a film of P2₁3 CoSi (100) on Fm3̄m MnO (100) was studied in r²SCAN+rVV10 with HSE06 band edges (remark: this method failed a lab check: a barrier's change between two metals on one substrate), where its n-type barrier height equals 0.893 eV and its p-type barrier height equals 2.12 eV.

P2₁/c LaTaO₄ (100) covered by Ia3̄ La₂O₃ (110) was studied in r²SCAN+rVV10 with HSE06 band edges, where its VBO (La₂O₃ relative to LaTaO₄) equals 0.365 eV and its CBO (La₂O₃ relative to LaTaO₄) equals 0.276 eV.

Within r²SCAN+rVV10 with HSE06 band edges, Pm3̄m SrTiO₃ (100) covered by Fm3̄m MgSe (100) is found to have a VBO (MgSe relative to SrTiO₃) of 2.44 eV and a CBO (MgSe relative to SrTiO₃) of 1.64 eV.

Within r2SCAN, the BaZnAsF(114) surface (P4/nmm, no. 129) is found to have a surface formation energy of 0.64 J m-2.

Within r²SCAN+rVV10, Fm3̄m Ac (111) deposited on I4/mmm Ca₄Bi₂O (001) (remark: this method failed a lab check: work of separation) is found to have a work of separation W_sep of 0.968 J m-2.

a film of Fm3̄m Al (111) on Fm3̄m Mg₂Sn (111) was studied in r²SCAN+rVV10 with HSE06 band edges (remark: this method failed a lab check: a barrier's change between two metals on one substrate), where its n-type barrier height equals 0.0657 eV and its p-type barrier height equals -0.0246 eV.

Within r2SCAN, CoSi on Ga2AsSb(001) is found to have an interfacial energy of 1.51 J m-2.

Pa-3 MgSe2(100) on Fm-3m CaS(100) was studied in r²SCAN+rVV10 with HSE06 band edges, where its VBO (MgSe₂ relative to CaS) equals -0.0462 eV and its CBO (MgSe₂ relative to CaS) equals -0.776 eV.

Within r2SCAN, the Tm-Fe-Cd compound Tm₆Fe₂Cd (Immm, no. 71) is found to have a first-step aluminum uptake by weight of starting material of 3.8 %.

Within r²SCAN+rVV10 with HSE06 band edges, F4̄3m InP (111)B covered by P6₃/mmc WS₂ (0001) is found to have a VBO (WS₂ relative to InP) of 0.678 eV and a CBO (WS₂ relative to InP) of 0.800 eV.

F4̄3m AlP (100) covered by Cmce Bi₂TeO₆ (010) was studied in r²SCAN+rVV10 with HSE06 band edges, where its VBO (Bi₂TeO₆ relative to AlP) equals -2.12 eV and its CBO (Bi₂TeO₆ relative to AlP) equals -1.42 eV.

P2₁/m V₂O₅ (001) deposited on P3̄m1 Ge₂Sb₂Te₅ (0001) was studied in r²SCAN+rVV10, where its work of separation W_sep equals 0.372 J m-2, its shortest nearest-neighbor distance across the interface equals 2.90 angstrom and its potential step due to the interface dipole equals 2.57 eV.

the interface of Mg₀.₀₆₂₅Cd₀.₀₆₂₅Zn₀.₈₇₅O with ZnO, strained to ZnO (101̄0) was studied in HSE06 with spin–orbit coupling, where its CBO (ZnO relative to Mg₀.₀₆₂₅Cd₀.₀₆₂₅Zn₀.₈₇₅O) equals 0.0715 eV, its theoretical band gap Eg of Mg₀.₀₆₂₅Cd₀.₀₆₂₅Zn₀.₈₇₅O equals 2.44 eV and its theoretical band gap Eg of ZnO equals 2.47 eV.

Within r²SCAN+rVV10 with HSE06 band edges, P3₂21 SiO₂ (101̄0) covered by R3̄m RbTmS₂ (101̄4) (remark: 4f levels left out) is found to have a VBO (RbTmS₂ relative to SiO₂) of 4.47 eV and a CBO (RbTmS₂ relative to SiO₂) of -0.209 eV.

Fm-3m ScAs(100) on P42/nmc Zn3P2(100), fit 2 was studied in r²SCAN+rVV10 (remark: this method failed a lab check: work of separation), where its work of separation W_sep equals 1.18 J m-2.

Within HSE06 with spin–orbit coupling, the interface of AlAs₀.₁₈₇₅Sb₀.₈₁₂₅ with AlSb, strained to In₀.₂₅Ga₀.₇₅Sb (001) is found to have a CBO (AlSb relative to AlAs₀.₁₈₇₅Sb₀.₈₁₂₅) of 0.187 eV, a VBO (AlAs₀.₁₈₇₅Sb₀.₈₁₂₅ relative to AlSb) of -0.0146 eV, a theoretical band gap Eg of AlAs₀.₁₈₇₅Sb₀.₈₁₂₅ of 1.28 eV and a theoretical band gap Eg of AlSb of 1.46 eV.

I4/mmm Dy₂O₂Te (101) deposited on Fd3̄m Si (111) was studied in r²SCAN+rVV10, where its shortest nearest-neighbor distance across the interface equals 1.72 angstrom.

P6₃/mmc Ru (101̄1) deposited on Pnma NiSi (001) was studied in r²SCAN+rVV10, where its work of separation W_sep equals 4.45 J m-2, its shortest nearest-neighbor distance across the interface equals 2.26 angstrom and its ΔΦ (Ru relative to NiSi) equals 0.451 eV.

Within r²SCAN+rVV10 with HSE06 band edges, a bilayer with SnSe₂ on top of GeS is found to have a CBO (SnSe₂ relative to GeS) of -1.78 eV.

Within r²SCAN+rVV10 with HSE06 band edges, Pm-3m LaMg(111) on P63/mmc MoS2(0001) (remark: this method failed a lab check: a barrier's change between two metals on one substrate) is found to have an n-type barrier height of 0.424 eV and a p-type barrier height of 1.02 eV.

P4/mmm MnIr (101) deposited on Im3̄m W (110), lattice match 2 was studied in r²SCAN+rVV10, where its work of separation W_sep equals 5.51 J m-2, its shortest nearest-neighbor distance across the interface equals 2.47 angstrom and its ΔΦ (MnIr relative to W) equals -0.0780 eV.

P6̄2m Pd₂Si (0001) deposited on P6₃/mmc Be (0001) was studied in r²SCAN+rVV10, where its work of separation W_sep equals 3.08 J m-2, its shortest nearest-neighbor distance across the interface equals 2.22 angstrom and its ΔΦ (Pd₂Si relative to Be) equals -0.775 eV.

Within r²SCAN+rVV10 with HSE06 band edges, Fm-3m CaO(100) on Fm-3m GeTe(100) is found to have a VBO (CaO relative to GeTe) of -1.45 eV and a CBO (CaO relative to GeTe) of 3.58 eV.

P63/mmc Ti2AlC(0001) on Immm LiC(101), fit 2 was studied in r²SCAN+rVV10 with HSE06 band edges (remark: this method failed a lab check: a barrier's change between two metals on one substrate), where its n-type barrier height equals 0.195 eV and its p-type barrier height equals 4.45 eV.

Within r2SCAN, Sb on ZnSe(110) is found to have an interfacial energy of 0.627 J m-2.

Within r²SCAN+rVV10, GeS monolayer/Ga (010) (remark: the sheet didn't stay whole) is found to have a work of separation without relaxation of 1.02 J m-2, a vertical separation dz at the interface of 2.42 angstrom, a contact work function of 4.84 eV and a sheet-induced vacuum level shift of -0.530 eV.

P-3m1 TiS2(0001) on P63/mmc MoSe2(0001), fit 2 was studied in r²SCAN+rVV10, where its work of separation W_sep equals 0.330 J m-2, its shortest nearest-neighbor distance across the interface equals 3.41 angstrom and its potential step due to the interface dipole equals 0.732 eV.

R3̄m PdCoO₂ (0001) deposited on I4₁/a CaWO₄ (112), lattice match 3 was studied in r²SCAN+rVV10 (remark: this method failed a lab check: work of separation), where its work of separation W_sep equals 1.35 J m-2.

Im-3m Nb(111) on R-3m PtTe(0001) was studied in r²SCAN+rVV10, where its work of separation W_sep equals 2.24 J m-2, its shortest nearest-neighbor distance across the interface equals 2.83 angstrom and its ΔΦ (Nb relative to PtTe) equals -0.882 eV.

the interface of Ge with Si₀.₂₈₁₂₅Ge₀.₇₁₈₇₅, strained to Si₀.₉₀₆₂₅Ge₀.₀₉₃₇₅ (001) was studied in HSE06 with spin–orbit coupling, where its CBO (Si₀.₂₈₁₂₅Ge₀.₇₁₈₇₅ relative to Ge) equals -0.134 eV, its VBO (Ge relative to Si₀.₂₈₁₂₅Ge₀.₇₁₈₇₅) equals 0.305 eV, its theoretical band gap Eg of Ge equals 0.504 eV and its theoretical band gap Eg of Si₀.₂₈₁₂₅Ge₀.₇₁₈₇₅ equals 0.675 eV.

a film of P6̄m2 TaN (101̄0) on Pm3̄m Ca₃PN (100) was studied in r²SCAN+rVV10 with HSE06 band edges (remark: this method failed a lab check: a barrier's change between two metals on one substrate), where its n-type barrier height equals 0.558 eV and its p-type barrier height equals 1.06 eV.

Within r²SCAN+rVV10, Fm-3m Ir(111) on Fm-3m ScN(100) (remark: this method failed a lab check: work of separation) is found to have a work of separation W_sep of 2.24 J m-2.